Y6WO12 (R-3) | r²SCAN | axial strain ε_a (%) at a volume strain of 1%: 0.34 | percent change in lattice parameter c per 1% change in volume: 0.33
rhombohedral Sr₂Pd₃Ag (#166) | r²SCAN | superconducting critical temperature T_c at μ* = 0.10: 0.00 K | superconducting critical temperature T_c at μ* = 0.16: 0.00 K
orthorhombic cesium tetrathiotungstate (#62) | r2SCAN+rVV10 | one-dimensional rms displacement of Cs atoms at 0 K: 0.050 Å | one-dimensional rms displacement of W atoms at 0 K: 0.037 Å | one-dimensional rms displacement of S atoms at 0 K: 0.065 Å
BaSrTi2N4 (P4mm), at 300 K | r²SCAN | lattice thermal conductivity κ_L in the a direction: 8.5 W/mK | κ_L along b: 8.5 W/mK | phonon thermal conductivity parallel to c: 4.9 W/mK